Computed values

[transition-state theory on rev-vdW-DF2//r2SCAN+rVV10] hydroxylated α-cristobalite SiO2(101) with 4.9 single silanols per nm², reaction CoCp(CO)2 → Co(C5H5)(CO)* + CO (neutral ligand's displacement), 1.63 nm² cell (remark: not checked against measurements; the products lie above the transition state): log10 of the rate constant in s⁻¹ from the adsorbed state at 300 °C = -2.8, log10 of the rate constant in s⁻¹ from the adsorbed state at 400 °C = -0.3